Q: What does MS-PBEl give for YHg2Ga2 (I4/mmm) (remark: doubtful: it includes the strain energy of another functional's geometry)?
A: The ΔH_f is -0.37 eV atom⁻¹.